- B hopping along Si²⁺-O-Si³⁺ at a Si(001)/SiO2 interface, model B (across 24: Si-O-Si 152°) with charge +1: PET-MAD (a learned potential) migration barrier 0.77 eV
- Sb diffusion along Si⁴⁺–O–Si⁴⁺ in a-SiO2 (model A, crossing 1, ∠Si–O–Si = 119°): r²SCAN (CP2K, relaxed, force limit: 0.015, mesh: 1, spin orbit: False) migration barrier 0.22 eV
- As hopping along Si⁰-Si²⁺-O at a rough Si(001)/SiO2 interface (entry 27: Si-Si 2.45 Å, Si-O-Si 142°): HSE06 (CP2K, on relaxed structures, spin orbit: False) migration barrier 2.11 eV
- one P atom moving from O to O past Ge (in place of Si⁴⁺) at the interface between (001) silicon and SiO2 (model A, Si-O-Si angles of 148° and 148° around site 28): HSE06 (VASP, on relaxed structures, arrangements: 3, test path: True) migration barrier 1.61 eV
- Si⁰–Si²⁺–O pathway for silicon migration in model D of the Si(110)–SiO2 interface (case 5: r_Si–Si = 2.35 Å, θ_Si–O–Si = 123°) strained by -0.1%: HSE06 (CP2K, on relaxed structures, arrangements: 3, test path: True) migration barrier 1.75 eV
- Li hopping along O-Si⁴⁺-O at a Si(001)/SiO2 interface, model B (around 30: Si-O-Si 153° and 157°) with charge +1: HSE06 (CP2K, on relaxed structures, arrangements: 3, test path: True) migration barrier 0.26 eV
- phosphorus moving along the Si(I)–O–Si(II) linkage with a bond angle of 146° at a rough interface between (001) silicon and SiO2 (across 19): HSE06 (VASP, on relaxed structures, arrangements: 3, force limit: 0.15) migration barrier 0.56 eV
- O hopping along O-Si⁴⁺-O in amorphous SiO2, model C (around 60: Si-O-Si 131° and 129°): r²SCAN (CP2K, relaxed, arrangements: 3, test path: True) migration barrier 2.38 eV